Calculated properties

At the r2SCAN meta-GGA level, AgZn2GaO4 (space group I-42m) shows a formation energy per atom of -1.45 eV per atom.
At the r2SCAN meta-GGA level, cubic Ho₃Cu₃Sb₄ (space group I-43d) shows a formation energy per atom of -0.82 eV per atom.
According to r2SCAN meta-GGA, Sc4IrIn3 (space group P4/mmm) has a formation energy per atom of -0.70 eV per atom.
According to r²SCAN+rVV10, orthorhombic Co₄InAs₃ (space group Imm2) has a formation energy per atom of -0.15 eV per atom.
According to r2SCAN meta-GGA, rhombohedral YInTe₂ (space group R-3m) has a formation energy per atom of -1.16 eV per atom.
According to r2SCAN meta-GGA, trigonal Cd₂SeS (space group P3m1) has a formation energy per atom of -0.78 eV per atom.
According to r²SCANh, orthorhombic Bi₂Ga₄O₉ (space group Pbam) has a formation energy per atom of -1.85 eV per atom.
At the r²SCANh level, orthorhombic Hg₂CdTe₂Se (space group Imm2) shows a formation energy per atom of -0.40 eV per atom.
According to r2SCAN meta-GGA, tetragonal Zr₄NiGa (space group P4/mcc) has a formation energy per atom of -0.39 eV per atom.
According to r²SCANh, orthorhombic HgPt₃O₆ (space group Cmmm) has a formation energy per atom of -0.62 eV per atom.
Experimentally, NiAl (Pm-3m) has a formation enthalpy of -118.4 kJ/mol (cubic, 298 K). At the r2SCAN meta-GGA level, B2 NiAl (space group Pm-3m) shows a formation energy per atom of -0.68 eV per atom.
According to r²SCAN+rVV10, orthorhombic Nd₂Mg (space group Cmcm) has a formation energy per atom of -0.08 eV per atom.
At the r2SCAN meta-GGA level, Hf5Si4 (space group P41212) shows a formation energy per atom of -0.84 eV per atom.
At the r2SCAN meta-GGA level, trigonal Li₂ThN₂ (space group P-3m1) shows a formation energy per atom of -1.21 eV per atom.
At the r2SCAN meta-GGA level, monoclinic Sc₃SiSe₂ (space group C2/c) shows a formation energy per atom of -1.54 eV per atom.
In experiments on Zn2TiO4 (P4322), the formation enthalpy is -1649.8 kJ/mol (tetragonal, 298 K). At the r²SCANh level, Zn2TiO4 (space group P4322) shows a formation energy per atom of -2.40 eV per atom.